DFT results

When the (110) surface of zinc-blende InSb (F-43m) (13.9 Å film) is calculated with r2SCAN meta-GGA, the valence band maximum below the vacuum level is 4.7 eV. Experiment gives it an ionisation energy of 4.77 eV (single crystal, (110) face, photoelectric threshold).
We ran MACE-MPA-0 (machine-learned potential) on a neutral Hf vacancy in Hf2Ge (I4/mcm) (24-atom cell, Hf-rich) and found that its energy of formation is 3.3 eV.